Task: estimate the r²SCAN with HSE06 band edges result for substitutional Nb on the Hf site (Nb$_\text{Hf}$) in HfCu$_{2}$Se$_{3}$ in C2/m.
Answer: emission width at 300 K (electron capture at charge +1) 0.21 eV

Task: estimate the r²SCAN with HSE06 band edges result for substitutional N on the O site (N$_\text{O}$) in MgLa$_{2}$GeO$_{6}$ in R$\bar{3}$.
Answer: emission width at 300 K (electron capture at charge 0) 0.61 eV

Task: estimate the DD-RSH-CAM result for a substitutional Er impurity at the In site in rhombohedral ZnInGaO4 in No. 160.
Answer: emission width at 300 K (electron capture at charge +1) 0.67 eV

Task: estimate the r²SCAN with HSE06 band edges result for substitutional P on the Si site (P$_\text{Si}$) in SiO$_{2}$ in I$\bar{4}$2d (remark: further charges may be stable).
Answer: emission width at 300 K (hole capture at charge -1) 0.97 eV

Q: What does r²SCAN with HSE06 band edges give for a N-on-Ge antisite defect (N$_\text{Ge}$) in BeGeN$_{2}$ in Pna2$_{1}$?
A: The emission width at 300 K (hole capture at charge -1) is 0.51 eV.

Q: What does r²SCAN with HSE06 band edges give for H at an interstitial site (H$_\text{i}$) in WLu$_{2}$O$_{6}$ in P2$_{1}$2$_{1}$2$_{1}$?
A: The emission width at 300 K (hole capture at charge 0) is 0.66 eV.

Task: estimate the r²SCAN with HSE06 band edges result for substitutional Li on the Sr site (Li$_\text{Sr}$) in Ca$_{5}$SrS$_{6}$ in C2/m.
Answer: emission width at 300 K (electron capture at charge 0) 0.41 eV

Q: What does HSE06 give for substitutional Cr on the Mo site (Cr$_\text{Mo}$) in 2H-MoS$_{2}$ in P6$_{3}$/mmc?
A: The emission width at 300 K (electron capture at charge 0) is 0.22 eV.

Task: estimate the DD-RSH-CAM result for W at an interstitial site (W$_\text{i}$) in GaAs.
Answer: emission width at 300 K (electron capture at charge +2) 0.19 eV

Task: estimate the r²SCAN+rVV10 with HSE06 band edges result for a Rb-site vacancy (V$_\text{Rb}$) in Rb$_{2}$S$_{2}$ in P$\bar{6}$2m (3g (0.64, 0, 0.5)) (remark: further charges may be stable).
Answer: emission width at 300 K (electron capture at charge 0) 0.44 eV

Task: estimate the r²SCAN with HSE06 band edges result for an O-site vacancy (V$_\text{O}$) in Sr$_{3}$GeO$_{5}$ in P4/ncc (crystallographic site 4c, frac. coords. [0.25, 0.25, 0.21]) (remark: further charges may be stable).
Answer: emission width at 300 K (hole capture at charge +1) 0.61 eV

Task: estimate the r²SCAN with HSE06 band edges result for an O-site vacancy (V$_\text{O}$) in Mo$_{2}$O$_{11}$P$_{2}$ in Pnma (crystallographic site 4c, frac. coords. [0.05, 0.25, 0.08]) (remark: further charges may be stable).
Answer: emission width at 300 K (electron capture at charge +2) 0.62 eV

Q: What does r²SCAN+rVV10 with HSE06 band edges give for the S self-interstitial (S$_\text{i}$) in Cd$_{2}$HgS$_{3}$ in Cc?
A: The emission width at 300 K (electron capture at charge +1) is 0.39 eV.

Q: What does r²SCAN with HSE06 band edges give for a P-site vacancy (V$_\text{P}$) in CdBeGe$_{2}$P$_{4}$ in I$\bar{4}$ (remark: further charges may be stable)?
A: The emission width at 300 K (electron capture at charge 0) is 0.26 eV.

Task: estimate the r²SCAN with HSE06 band edges result for a Ta-on-Sc antisite defect (Ta$_\text{Sc}$) in TaScO$_{4}$ in Pnc2 (remark: further charges may be stable).
Answer: emission width at 300 K (hole capture at charge +1) 0.64 eV

Q: What does r²SCAN with HSE06 band edges give for a Ca-site vacancy (V$_\text{Ca}$) in Ca$_{5}$Ge$_{3}$O$_{11}$ in P$\bar{1}$ (crystallographic site 2i, (x, y, z) = (0.0, 0.03, 0.24))?
A: The emission width at 300 K (electron capture at charge -1) is 0.73 eV.